{"formula": "dried amorphous SiO2 with 1.4 × 10¹⁴ free OH/cm² and strained, exposed surface Si", "case": "(cyclopentadienyl)tris(dimethylamido)hafnium adsorbed, 1.45 nm² supercell, gas pressure 10 Pa", "xc": "transition-state theory on optB88-vdW//r²SCAN+rVV10", "remark": "not checked against measurements; one patch of a glass that a learned potential made; the adsorbed molecule has a nearly broken bond; the slab has a lower form", "log10 of the equilibrium fractional coverage by the intact molecule, ignoring reactions (250 °C)": 0.0}